At the PET-OMat-S (machine-learned potential) level, a neutral missing manganese atom (v(Mn)) in ordered MnS₀.₅Se₀.₅ [R-3m, No. 166] (vs. pure elements, 28 atoms/cell) shows a ΔEf of -0.30 eV.